Simulation summary

Compound & Method & Mean Nd on-site force constant [N/m] & Mean Ga on-site force constant [N/m] & Mean O on-site force constant [N/m] \\
\hline
orthorhombic NGO & r²SCAN & 215 & 275 & 185 \\